DFT results

* trigonal Cl₆PuRbSc [P-31c, no. 163]: r²SCAN+rVV10 shifted to the HSE06 gap n(0) 2.16, high-frequency dielectric constant 4.68, optical anisotropy Δn in the long-wavelength limit 0.637, 589 nm birefringence 1.585, direct absorption edge (α = 1 μm⁻¹) 1.10 eV, calculated onset energy in excess of the band gap Eg 0.02 eV
* rhombohedral Cl₆LiMoNa₂ [R3, no. 146]: DFT-HSE06 calculated E_gap 3.66 eV
* monoclinic Al₂Bi₅O₁₂ [C2/m, no. 12]: DFT-r2SCAN total spin magnetic moment with spin-orbit coupling 0.99 μB per formula unit
* tetragonal GaLaRh [P4/nmm, no. 129]: DFT-r2SCAN CIELAB lightness 78, redness (a*) -2, colour coordinate b* 3, C*ab 3